crystal, symmetry, case, method, remark, result
glassy Al3O3N, -, "reaction Al-O + H2 → Al-H + H-O of one molecule with one Al-O bond, one site selected as typical, initial bond length 1.79 Å, attacked Al linked to 2 O and 2 N, leaving-group O to 3 Al at 119° and 139° to the bond being broken", transition-state theory on r2SCAN+rVV10, "not checked against measurements; a learned potential made the glass; other bonds change too; may be several orders of magnitude too high; the search is unsure in glasses with a metal; includes the molecule's move from another atom, where it may react more easily; rough, as the saddle's unstable mode wasn't resolved; the attacked bond doesn't fully break; no tunnelling or back reaction", "log10 of the rate constant in s⁻¹ (once the molecule is beside the bond, 25 °C) -14.4"
"GaAs(110) with Ga–OH and As–H termination, one ligand per top-layer atom", -, "etch step *Ga + *OH + HCl(g) → *Ga-Cl + H2O(g) (HCl turning OH into H2O), A = 1.35 nm² per surface cell", r2SCAN+rVV10, "the surface is metastable, as it has a lower form", zero-point correction to the reaction energy (from the separated reactants to the separated products) 0.07 eV
diamond-cubic Ge, Fd-3m, "N on Ge's site next to a vacancy of Ge, at the measured lattice, charge -2, spin 1/2, about Cs symmetry, nucleus: Ge with 4 Ge at 2.45 to 2.47 Å, 4.28 Å from the atom with the most spin, mean of 2 alike", PBEsol on HSE06 geometries, probably depends on the cell's size; sensitive to the k-mesh, net spin on the atom (in its Voronoi cell) 0.020 electrons
"HF/SnO2(110) (rutile, 1.6 molecules nm⁻² adsorbed on the clean surface)", -, A = 1.29 nm² per surface cell, r2SCAN+rVV10, from a provisional projection; sensitive to the slab's thickness, mean ICOHP of the intact back bonds to Sn before the modification (surface O bonded to 1 H of the added atoms) -6.07 eV; mean ICOHP of the intact back bonds to Sn after the modification (surface O bonded to 1 H of the added atoms) -4.16 eV
4H-SiC, P63mc, "Ga on Si's site next to Mg on Si's site, 4H polytype, charge -1, spin 1, on the hexagonal site of Si and the quasi-cubic site of Si, about C1 symmetry, nucleus: Mg with 4 C at 2.06 to 2.16 Å, part of the defect, 2.11 Å from the atom with the most spin", DD-PBE0 on HSE06 geometries, the ground state is unsure, quadrupole coupling eQVzz/h of ²⁵Mg -12.7 MHz; net spin on the atom (in its Voronoi cell) 0.102 electrons
"SiO2 (amorphous, surface OH: 4.1 nm⁻²)", -, "band of the Si-O stretch of OH bonded to Hf and Si (one mode per cell) at the reacting site after the step (O)2HfCl2* + H2O → (O)2HfCl(OH)* + HCl (earlier: HfCl4 binds at O-H and loses Cl as HCl, then the grafted group loses Cl as HCl to another O-H), A_cell = 1.5 nm²", DFT-PBEsol, "not checked against measurements; one small patch, and a learned potential made the glass; the product may have lower forms; rough, from few k-points", "infrared intensity (per cell, summed over both in-plane directions) 340 km/mol"
BN, F-43m, "recoiling N atom, bonded to 4 B, 184-atom cell at 0 K, kicked about 3° off [110], 33° from pointing at a bonded neighbour, on a line that passes 0.1 Å from the N atom 2.5 Å ahead, one trajectory after a recoil of 29.7 eV", r2SCAN molecular dynamics, -, kinetic energy of the struck atom (at 2.78 fs) 23.17 eV; kinetic energy of the struck atom (at 3.93 fs) 17.77 eV; kinetic energy of the struck atom (at 5.16 fs) 13.59 eV; kinetic energy of the struck atom (at 8.14 fs) 9.07 eV; kinetic energy of the struck atom (at 11.86 fs) 3.73 eV; kinetic energy of the struck atom (at 17.09 fs) 1.13 eV
Mo3Si, Pm-3n, "Au migration by the vacancy mechanism, on Mo's site, paired with a vacancy of Mo", optB86b-vdW on r2SCAN geometries, not checked against measurements; an upper bound; activation energies built on it missed their lab check, migration barrier (along [010]) 3.18 eV; upper bound on the migration barrier (in all three dimensions) 3.49 eV; top of the highest hop in which the guest moves (above the lowest guest-vacancy pair) 1.71 eV